DFT results

We ran r²SCAN on HSE06 geometries on O_C in 4H-SiC (4H polytype, charge +1, spin 1/2, on the hexagonal site of C, about Cs symmetry, nucleus: Si with 4 C at 1.87 to 1.89 Å, 2.89 Å from the atom with the most spin) (remark: the isotropic part lacks core polarization) and found that its ²⁹Si isotropic hf coupling (Axx + Ayy + Azz)/3 is -23.5 MHz and its anisotropic ²⁹Si hyperfine constant b (A∥ = a + 2b) is -2.08 MHz.
When Ge_Si-N_Si in diamond cubic Si (Fd-3m) (charge 0, spin 1/2, about C3v symmetry, nucleus: Si with 4 Si at 2.35 Å, 3.77 Å from the atom with the most spin, mean of 3 alike) is calculated with r²SCAN on HSE06 geometries (remark: sensitive to the k-mesh; the isotropic part lacks core polarization), the ²⁹Si isotropic hf coupling (Axx + Ayy + Azz)/3 is -30.8 MHz and the anisotropic ²⁹Si hyperfine constant b (A∥ = a + 2b) is -3.86 MHz.
We ran DD-PBE0 on HSE06 geometries on Fe_Si in low quartz (SiO2) (charge +1, spin 3/2, about C2 symmetry, nucleus: Si with 4 O at 1.60 to 1.69 Å, 3.13 Å from the atom with the most spin, mean of 2 alike) (remark: the isotropic part lacks core polarization) and found that its ²⁹Si isotropic hf coupling (Axx + Ayy + Azz)/3 is -9.42 MHz and its anisotropic ²⁹Si hyperfine constant b (A∥ = a + 2b) is -0.92 MHz.
When Ge_Si-V_N in β-Si3N4 (charge 0, spin 1/2, on the N site with 3 Si at a mean 1.73 Å, about Cs symmetry, nucleus: Si with 3 N at 1.71 to 1.73 Å, 3.25 Å from the atom with the most spin) is calculated with PBEsol on HSE06 geometries (remark: the isotropic part lacks core polarization), the ²⁹Si isotropic hf coupling (Axx + Ayy + Azz)/3 is -362 MHz and the anisotropic ²⁹Si hyperfine constant b (A∥ = a + 2b) is -25.4 MHz.